First-principles data

compound & space group & system & theory & result \\
\hline
Cd2HgSSe2 & Imm2 & (100) surface, 6.4 Å film & HSE06@PBE & VBM depth below vacuum 6.11 eV \\
CoCl2 & - & sheet & DFT (PBEsol) & a-axis length 3.431 angstrom; vertical distance between the top and bottom atoms 2.669 angstrom \\